DFT-PBEsol gives Hg₃Pb₃SeTe₅ (Cm) (remark: doubtful) an average electron effective mass of 0.23 mₑ.
DFT-PBEsol gives Ni₆CrSi (P4/mmm) a magnetic moment per atom of 0.2 Bohr magnetons per atom.
TM gives Mn₂KCl₇ (Cmmm) (remark: not the ground state) a magnetic moment per atom of 0.8 Bohr magnetons per atom.
MACE-MPA-0 (machine-learned potential) predicts that PdRuV₆ (Pm3̄) (remark: without LO-TO splitting) has a highest phonon wavenumber at q = 0 (without LO–TO splitting) of 214 cm^-1.
DFT (r2SCAN) predicts that BaHfSb2O8 (P-3m1) has a Hill shear modulus of 27.10 GPa, a Young's modulus E in the Hill approximation of 71.26 GPa, a single-crystal elastic constant C11 of 128.8 GPa, a single-crystal elastic constant C12 of 78.41 GPa and a single-crystal elastic constant C13 of 25.66 GPa.
PET-OMAD-S (machine-learned potential) predicts that Sn₄Si₇C (Pm) (+2% equibiaxial strain in (010), other strain components zero) has a ΔE vs. the undeformed cell of 8.968 meV per atom and a direction-averaged in-plane stress σip (positive for tension) of 3.160 GPa.
PET-OMat-S (machine-learned potential) gives PdLi₂Sr (Cmcm) an atomic volume of 24 A^3/atom.
DFT-PBEsol gives CuCoRuTi₃ (P4mm) an atomic volume of 14 A^3/atom.
DFT (r2SCAN) predicts that Zn₂CdMgO₄ (P3m1) has a hole effective mass mh* harmonically averaged over directions of 0.878 mₑ.
SCAN predicts that K5Br4I (C2/m) (remark: doubtful) has a hole effective mass mh* harmonically averaged over directions of 1.713 mₑ.
DFT (LDA) predicts that LuGa2Al2 (I4/mmm) has an electronic DOS in a window of about ±0.2 eV centered on the Fermi energy of 0.389 states/eV per atom.
PET-OMat-S (machine-learned potential) predicts that AlCo₃Mn₂ (Cmmm) (remark: without LO-TO splitting) has a highest phonon wavenumber at q = 0 (without LO–TO splitting) of 360 cm^-1.
DFT (r2SCAN) predicts that Mo₃WNb₃ (Fmm2) has an atomic volume of 17 A^3/atom.
DFT-PBEsol gives TaTiGe (I4/mmm) an atomic volume of 17 A^3/atom.
DFT (r2SCAN) predicts that VWCN (P3m1) (-0.8% uniaxial strain along [1-100]) has a cell length a of 2.930 Å, a lattice constant c of 10.34 Å, a mass density of 11.22 g/cm3, a mean distance to the closest neighbouring atom of 2.084 Å, a d_min(V–first shell) of 2.011 Å and a longest V bond length in the first coordination shell of 2.174 Å.
PET-OMat-S (machine-learned potential) predicts that PtW₂Ta (Fm3̄m) has an E_form of 0.2 eV/atom.
DFT-PBEsol predicts that ordered Zn₀.₂₅Hg₀.₇₅S (P4̄3m) (remark: doubtful: the gap is so narrow that the bands may be crossed or inverted) has a calculated band gap of 0.1 eV.
DFT (r2SCAN) gives V₂Hf₃C₄N (R3m) an atomic volume of 11 A^3/atom.
DFT (LDA) gives LuPt2Al2 (P4/nmm) (remark: doubtful: it includes the strain energy of another functional's geometry) an E_form of -1.0 eV/atom.
PET-OMat-S (machine-learned potential) predicts that MgHg3STe3 (Amm2) has a Hill shear modulus of 12.60 GPa, a Young's modulus E in the Hill approximation of 33.85 GPa, a Hill-averaged Poisson ratio of 0.344, a polycrystalline longitudinal elastic wave velocity vl of 2.870 km/s, a transverse acoustic velocity vT in polycrystalline form of 1.401 km/s and a θD^el of 145.1 K.
r2SCAN-L gives CuNiCo (P3m1) (remark: doubtful: it includes the strain energy of another functional's geometry) an E_form of 0.1 eV/atom.
DFT-PBEsol predicts that InAl₃Zn₄Rh₄Ir₄ (P4̄2m) has an E_form of -0.6 eV/atom.
DFT-PBEsol gives Bi₉Cd₄Sr₉ (Pbam) an electronic DOS in a window of about ±0.4 eV centered on the Fermi energy of 0.275 states/eV per atom.
r2SCAN+rVV10 predicts that Pd2Se3 (R-3m) (on the lattice of Pd2Te3) has an electronic DOS in a window of about ±0.2 eV centered on the Fermi energy of 0.383 states/eV per atom.
DFT (r2SCAN) predicts that PdCaP (P6₃/mmc) has an atomic volume of 20 A^3/atom.
DFT-PBEsol gives Co₂VSi₃ (R3m) ([0001] axis strained uniaxially by +1%) an atomic volume of 13 A^3/atom.
r2SCAN+D3(BJ) predicts that molybdenum hexafluoride (R3̄) has a mass density of 3.596 g/cm3, a mean distance to the closest neighbouring atom of 1.830 Å, a cell length a of 4.959 Å, a lattice constant c of 13.66 Å and a Mo-site bond length averaged over the 6 nearest neighbours of 1.830 Å. In the lab, MoF6 (orthorhombic, Pnma) shows a density of 3.519 g/cm³ (77.16 K).
EAM (force field) predicts that MgPt₃ (I4/mmm) has a B0 of 222 GPa.
OFR2 predicts that Zn₂YAl (Fm3̄m) has an E_form of -0.3 eV/atom.
DFT-PBEsol gives MoCaN₂ (Pmmn) a B0 of 161 GPa.
r2SCAN+D3(BJ) gives C2H4Sb4 (Cc) (at 4.5 GPa) a mass density of 5.619 g/cm3, a mean distance to the closest neighbouring atom of 1.668 Å, a longest Sb bond length in the first coordination shell of 2.873 Å and a ΔV/V0 of -23.73 %.
DFT (r2SCAN) predicts that Al₂Ga₅N₇ (Imm2) (Imm2 atomic arrangement with 29% mixed pairs) has a cell length a of 3.158 Å, a unit-cell edge length b of 22.12 Å, a lattice constant c of 4.464 Å, a mass density of 5.333 g/cm3 and a mean distance to the closest neighbouring atom of 1.920 Å.